Formula	Space group	Functional	Total magnetic moment per atom [μB/atom]
orthorhombic F8FeLiNa4	Cmmm, orthorhombic	r2SCAN+U	0.4
cubic uranium beryllide	Fm-3c, cubic	r2SCAN	0.0
orthorhombic Fe4Zn	Fmmm, orthorhombic	r2SCAN	2.1
triclinic C15H13MnN2O4	P-1, triclinic	r2SCAN+rVV10	0.0
Cr3PdPt12	P4/mmm	r2SCAN	0.0
La7ZnP2	Pmc21	r2SCAN+rVV10	0.0
tetragonal cerium(III) arsenate	I41/amd, tetragonal	r2SCAN+U	0.0
cubic CrGaIrMn	F-43m, cubic	r2SCAN	0.3
orthorhombic AmLiO6Ti2	Pmc21, orthorhombic	r2SCAN	0.0
orthorhombic Ba2InMnTe5	Cmc21, orthorhombic	r2SCAN+rVV10	0.4
orthorhombic B4Co4Mg	Cmme, orthorhombic	r2SCAN	0.0
tetragonal AgCd3Cs4F12	I4/mmm, tetragonal	r2SCAN	0.0
monoclinic FeNa3O8Tl3	C2/m, monoclinic	r2SCAN	0.0
monoclinic Ba2FeO6Te	C2/m, monoclinic	r2SCAN+U	0.0
cubic Fr2I6U	Fm-3m, cubic	r2SCAN+U	0.0
cubic MoRuVW	F-43m, cubic	r2SCAN	0.1